Calculated properties

hydroxylated wurtzite ZnO(0001), with 5.6 bridging OH per nm², surface Zn atom (bonded to 3 O, and to O of the adsorbate; 1.4 Å below the adsorbate-free surface's top heavy atom) beside intact adsorbed acetylacetone (enol), coverage 0.92 per nm² by PBEsol ΔSCF on r2SCAN+rVV10 geometries (remark: the slab has an unscreened polarization field; the slab's own field lowers the top's lines by roughly 0.2 eV against the substrate's; at best metastable, as a reacted form is lower; a bond of the surface opens) → XPS chemical shift of Zn 2p3/2 from the substrate component 0.35 eV